First-principles data

Si₂H₆* → SiH₃SiH₂* + H* on Si-terminated IrSi(011) (b < a < c) with 5.1 F nm⁻² preadsorbed, simulation cell of 1.57 nm² in the surface plane by RPBE//rev-vdW-DF2 (remark: not checked against measurements; an adsorbed state may be short-lived; it may split as it lands; a bond is so stretched that an adsorbate may be little more than its pieces) => surface reaction energy ΔE, each adsorbate in its own cell -1.53 eV
(0001)-oriented β-Si₃N₄ with 6.0 NH₂ and 6.0 NH surface species per nm², band of the N-C stretch of CH2 bonded to C and N (mixed with the N-C stretch of CH3 bonded to N; the higher in wavenumber of 2 such; 3 modes per cell) at the reacting site after the step N-H* + Hf(NEtMe)4 → N-Hf(NEtMe)3* + HNEtMe, lateral cell size 1.5 nm² by r2SCAN+rVV10 (remark: the product may have lower forms) => bond length averaged over the stretching bonds 1.452 Å, Cartesian interatomic force constant along the bond 18.4 eV/Å², proportion of the band due to the named motion 31 %
Rh(hfac)(CO)2 adsorbed on Rh(211) precovered with 1.1 hfac per nm², 1.78 nm² cell, hfac: hexafluoroacetylacetonate by rev-vdW-DF2 => minimum Rh-Rh bond length between adsorbate and surface 2.75 Å, shortest C–Rh bond length between adsorbate and surface 1.95 Å, shortest O–Rh bond length between adsorbate and surface 2.21 Å, adsorbate Rh–C bond length 2.02 Å, longest C-O bond length in the adsorbate 1.38 Å, longest Rh-O bond length in the adsorbate 2.31 Å
hydroxylated (111) surface of MgO with a bridging OH coverage of 13.1 nm⁻², Cl atom (bonded to Zr; accepting an H bond from O; one of 4 alike) of intact adsorbed ZrCl4, surface coverage 1.09 nm⁻² by r2SCAN ΔSCF on r2SCAN+rVV10 geometries (remark: its lab check passed, but had no case like this) => Cl 2p3/2 BE (vs. E_vac of the adsorbate-free surface, one-point calibration to experiment) 200.65 eV
isolated slab with 6 metal-atom layers built from bulk ferroelectric Pca21 Hf₀.₅Zr₀.₅O₂ in the (001) orientation, polar axis c, Hf and Zr in alternate planes, 1×2 cell, with 2 × (OH⁻ added on the positive face and H⁺ added on the negative face), doped with 1 Y for Hf and 1 interstitial H per 53 Å² cell, dopants in the middle layers by r2SCAN+rVV10 (remark: not checked against measurements) => Y solution energy with bixbyite Y₂O₃ and H₂O as sources and monoclinic HfO₂ as sink -0.130 eV per Y
amorphous In-Zn mixed oxide with a molar In-to-Zn ratio of 1:2, Zn atom (neighbours O at 1.88, 1.99 and 2.00 Å; H at 1.68 Å; nearest metal Zn at 2.80 Å; 1.68 Å from the defect) at an O vacancy with two H 4.3 Å away (charge 0; as two H on metals; the missing O was bonded to 4 In; the metals nearest to the vacant site are In at 2.2 Å, In at 2.7 Å, In at 2.7 Å, In at 2.9 Å and Zn at 3.0 Å) by r2SCAN ΔSCF (remark: not checked against measurements; a learned potential made the glass; includes a lasting rearrangement of the glass) => Zn 2p core-level binding energy shift relative to the Zn average in the defect-free film 0.00 eV
Q³ α-cristobalite SiO₂(101) surface (4.9 SiOH nm⁻²), band of the O-H stretch of hydrogen-bonded OH bonded to Si (one mode per cell) at the reacting site before the step Y-O-H* + HfCl4 → Y-O-HfCl3* + HCl (earlier: YCp3 binds at O-H and loses Cp as CpH, then H2O replaces the grafted group's Cp with OH, releasing CpH (twice)), lateral cell size 1.6 nm² by r2SCAN+rVV10 (remark: such values missed their lab check in r2SCAN+rVV10; one OH had gained or lost an atom beforehand, which the equation doesn't show; noisy force constants; rough for a hydrogen-bonded group) => anharmonic vibrational frequency in the Morse approximation 3466 1/cm
titanium(III) nitride (space group #225), cleavage along a (100) plane doped with W at Ti sites, 1 W per 4 primitive 2D cells (2.79 nm⁻²), neutral cell, cleavage plane between layers 2.12 Å apart, both faces expose Ti and N by r²SCAN => normal traction T_n at rigid opening δ = 0.25 Å 31.5 GPa, normal traction T_n at rigid opening δ = 0.37 Å 33.8 GPa, normal traction T_n at rigid opening δ = 0.45 Å 33.4 GPa, normal traction T_n at rigid opening δ = 0.65 Å 28.3 GPa, normal traction T_n at rigid opening δ = 0.9 Å 19.2 GPa, normal traction T_n at rigid opening δ = 1.4 Å 7.33 GPa
beta-gallium sesquioxide, Ca–Hf defect pair (Ca_{Ga}–Hf_{Ga}), charge +1, spin 1/2, on the Ga site with 6 O at a mean 2.00 Å and the Ga site with 6 O at a mean 2.00 Å, about C1 symmetry, nucleus: Ga with 4 O at 1.80 to 1.91 Å, 1.91 Å from the atom with the most spin by HSE => ⁶⁹Ga quadrupole coupling constant 37.1 MHz, η_Q 0.30, atomic spin population (Voronoi partitioning) -0.005 electrons, spin-up minus spin-down s occupation in the atom's PAW sphere -0.004 electrons, integrated p spin density inside the atomic PAW sphere -0.009 electrons, atomic d spin population ρ_d (PAW sphere) 0.005 electrons
LaCl₃(101̄0), top La atom (originally bonded to 8 Cl) carrying 3 acnac (the surface has 3 Cl fewer; acnac = 4-iminopent-2-en-2-olate), lateral cell area of 1.96 nm² by r2SCAN+rVV10 (remark: a state may be metastable) => QTAIM charge of the La atom 2.21 e, Q_Bader(ligands, total) -1.99 e, displacement of the La atom toward the vacuum 0.46 Å, shortest bond length between the La atom and the surface 2.99 Å, N_b(La–surface), remaining 5
adsorbate-free Ge(100) with buckled Ge-Ge dimers in a p(2×2) arrangement, O atom (bonded to C and Si; one of 3 alike) of intact adsorbed Si(OEt)4, surface coverage 0.78 nm⁻² by HSE06 ΔSCF on r2SCAN+rVV10 geometries (remark: not checked against measurements) => O 1s CLS (ref. O bonded to C and Si in Si(OEt)4 gas) 0.06 eV
galena (lead monosulfide), Si-on-S substitution (Si_{S}) by HSE (remark: this charge state isn't settled) => minimum Si–S interatomic distance in charge state +2 2.17 Å, off-center displacement of Si (charge state +2) 0.92 Å